{"compound": "hydroxylated monoclinic HfO2(-111), with 2.3 terminal OH and 2.3 bridging OH per nm²", "system": "surface Hf atom (bonded to 6 O, and to F of the adsorbate; 1.8 Å below the adsorbate-free surface's top heavy atom) beside intact adsorbed SF4, coverage 0.76 per nm²", "method": "r2SCAN+rVV10", "remark": "partly dissociated, with a bond stretched by over 18%; at best metastable, as a reacted form is lower", "smallest bonded Hf–O distance [Å]": 2.10, "longest Hf-O bond distance [Å]": 2.26, "interatomic distance of the Hf-F bond (substrate to adsorbate) [Å]": 2.09}